DFT results

crystal & system & functional & remark & lowest-formation-energy charge state across the whole amorphous InGa3Zn2O8 band gap [e] \\
\hline
Al_Ga near the a-HfO2/a-InGa3Zn2O8 interface & 0.6 Å deep in the a-InGa3Zn2O8 layer measured from interface 2, bonded to 4 O & r²SCAN & one site in one model; shallow levels aren't counted & 0.00 \\